First-principles data

Calculations on CoRuAl in P3m1 (on the lattice of CoAgAl) with DFT (LDA) yield a density of states within about 0.2 eV of the Fermi level of 1.044 states/eV per atom, a spin polarisation near the Fermi level of -31.48 % and a largest spin moment on one atom of 1.705 μB.

Calculations on La2LuScGa4 in P4/mmm with mTASK yield a density of states within about 0.2 eV of the Fermi level of 0.470 states/eV per atom.

With r2SCAN+SOC, we obtain for ZrTaGa4 in P6/mmm a density of states within about 0.2 eV of the Fermi level of 0.731 states/eV per atom.

Calculations on B2 HfRu (+1.5% uniaxial strain along [111]) with BLYP yield a density of states within about 0.2 eV of the Fermi level of 0.278 states/eV per atom, a mean Fermi velocity of 6.007 10⁵ m/s, an energy relative to the unstrained cell of 2.019 meV/atom and a uniaxial stress, positive in tension of 2.405 GPa.

Calculations on Zr3GaC in Cmcm with hybrid DFT (HSE06) yield a density of states within about 0.2 eV of the Fermi level of 0.475 states/eV per atom.

With DFT-PBEsol, we obtain for Mn3Fe2Pd in P3m1 (remark: not the ground state; doubtful) a density of states within about 0.2 eV of the Fermi level of 1.202 states/eV per atom, a spin polarisation near the Fermi level of -1.30 %, a shear modulus (Hill average) of 130.3 GPa, a Young's modulus (Hill average) of 326.0 GPa, an elastic constant C11 of 444.4 GPa and an elastic constant C12 of 135.5 GPa.

Calculations on Ti2GaN in P63/mmc (-0.8% uniaxial strain along [1-100]) with HISS+SOC yield a density of states within about 0.2 eV of the Fermi level of 0.307 states/eV per atom.

With DFT-PBEsol, we obtain for Mn4SSe2Te in Pmm2 (at 2 GPa) a density of states within about 0.2 eV of the Fermi level of 0.703 states/eV per atom, a spin polarisation near the Fermi level of -32.42 % and a largest spin moment on one atom of 4.120 μB.

Calculations on ScCu2Si2 in I4/mmm (at 16 GPa) with AM05 yield a density of states within about 0.2 eV of the Fermi level of 0.224 states/eV per atom.

Calculations on Hf4Ru3Zn in P4/mmm (at 4 GPa) with DFT (r2SCAN) yield a density of states within about 0.2 eV of the Fermi level of 0.218 states/eV per atom.

With AM05, we obtain for ZrW2NbC4 in C2/m (+2.4% biaxial strain in the (001) plane) a density of states within about 0.2 eV of the Fermi level of 0.307 states/eV per atom.

Calculations on Y3Zn2Ga in P-3m1 (+0.8% biaxial strain in the (0001) plane) with rMS-RPBEl yield a density of states within about 0.2 eV of the Fermi level of 0.813 states/eV per atom.